DFT results

## amorphous InGaZnO4 of low density (5.53 g/cm³), O atom (bonded to 2 In and 2 Zn at 1.93 to 2.43 Å), defect-free, quenched sample 1
LAK on r2SCAN geometries results
remark: such values missed their lab check; a learned potential made the glass
¹⁷O quadrupole coupling C_Q (eQV_zz/h): 1.64 MHz